Mg$_{2}$CdZn$_{2}$Se$_{5}$ (#119) | PBEsol | static dielectric constant: 9.2
barium aluminum oxide (#5), -3.6% uniaxial strain along [001], other dimensions held | PBEsol | static dielectric constant: 10.3